| compound | symmetry | system | theory | result |
|---|---|---|---|---|
| ordered In<sub>0.2</sub>Al<sub>0.8</sub>N | I-4 | (312) facet | r2SCAN | γ<sub>surf</sub> 2.29 J/m² |
| La<sub>2</sub>YMgSiN<sub>5</sub> | P-1 | - | r2SCAN+rVV10 | net magnetic moment μ 0.00 μB/atom |
| Y<sub>3</sub>Ir<sub>3</sub>Al | Cmcm | - | r2SCAN | bulk elastic modulus 125 GPa |
| Ba<sub>4</sub>IrO<sub>6</sub> | R-3c | - | HSE06 | computed bandgap energy 1.56 eV |
| Ac<sub>5</sub>RuS<sub>4</sub> | P6<sub>3</sub>/mmc | - | r2SCAN | ρ 7.81 g/cc; decomposition energy (negative if stable) 106 meV atom⁻¹; cohesive energy per atom 5.34 eV per atom; N(E<sub>F</sub>) 0.44 per eV per atom |
| FeRh2O4 | I41/amd | - | r2SCAN+U | largest site-resolved magnetic moment 3.33 Bohr magnetons; magnetisation μ<sub>0M</sub> 0.00 T; E(lowest non-FM order) − E(FM) -7 meV per magnetic atom |
| ThTiO<sub>4</sub> | I4<sub>1</sub>/amd | - | r2SCAN | net magnetic moment μ 0.00 μB/atom |
| ZrRh<sub>2</sub>Bi | I4/mmm | - | PBEsol | formation energy from the elements -0.48 eV per atom |
| Na<sub>2</sub>MgCl<sub>4</sub> | Fd-3m | ion: Mg, by: vacancy, directions: 1 | a search for hops corrected in HSE06 (with a learned potential, which alone relaxed some or all structures) | Mg vacancy migration barrier along the lowest-energy path (HSE06) 0.48 eV |
| Ba<sub>3</sub>Sc<sub>2</sub>O<sub>5</sub>F<sub>2</sub> | I4/mmm | - | r2SCAN | cell volume per atom 15.9 A^3/atom |
| NiTl3 | P42/mnm | - | r2SCAN | shear elastic modulus 13 GPa; elastic modulus (E) 35 GPa |
| Ba2Nb4O7 | P4/mmm | - | r2SCAN | net magnetic moment μ 0.00 μB/atom |